DFT results

1. tetragonal V₃Te₂ (I4/mmm): DFT (LDA) DOS near EF (about ±0.2 eV) 0.789 states/eV per atom, modulus of rigidity (Hill average) 28.65 GPa, E_VRH 74.65 GPa, C11 181.4 GPa, C12 72.93 GPa, C13 19.16 GPa